Calculated properties

With HSE06+D3(BJ), we obtain for a freestanding sheet of NiTe (nickel telluride) (R3m) (1-layer-thick film) a density of states within about 0.2 eV of the Fermi level of 0.638 states/eV per atom.
With r²SCAN, we obtain for substitutional Au on the Pt site (site 1 of 2) in TiAl3-type VPt3 (substituted fraction x = 1/24) a lattice constant a of 3.869 Å, a lattice constant c of 7.905 Å, a mean distance from the doped site to its 12 nearest neighbours of 2.783 Å and a change in volume per atom of 0.485 %.